{"compound": "filled skutterudite PrFe4Sb12", "system": "(111) surface, outermost layer 3 Sb (out of PrSb6), subsurface 3 Sb", "method": "r2SCAN", "work function [eV]": 4.62}
{"compound": "BaPt5", "space_group": "P6/mmm", "system": "(0001) surface, ending in half a plane of BaPt2 over 3 Pt", "method": "r2SCAN", "work function [eV]": 3.63}
{"compound": "Ca13Rh2", "space_group": "P-1", "system": "(111) surface, outermost layer Ca, subsurface Ca, Ca, Ca, Ca, Ca and Rh", "method": "r2SCAN", "work function [eV]": 2.60}
{"compound": "Ba2CoAuN", "space_group": "P4/mmm", "system": "(001) surface, outermost layer CoAu, subsurface Ba2N", "method": "r2SCAN", "work function [eV]": 4.30}
{"compound": "YbPd2Si2", "space_group": "I4/mmm", "system": "(001) surface, outermost layer Si, subsurface 2 Pd", "method": "r2SCAN", "work function [eV]": 4.57}
{"compound": "NiNb3S6", "space_group": "P6322", "system": "(10-10) surface, outermost layer a half layer of Nb2S4, subsurface NiNb2S4", "method": "r2SCAN", "work function [eV]": 4.51}
{"compound": "SrAuZn3", "space_group": "I4mm", "system": "(112) surface, outermost layer Zn, subsurface SrZn2", "method": "r2SCAN", "work function [eV]": 3.42}
{"compound": "A15 Cr3Ge", "system": "(110) surface, outermost layer a half layer of Cr, subsurface Ge", "method": "r2SCAN", "work function [eV]": 4.28}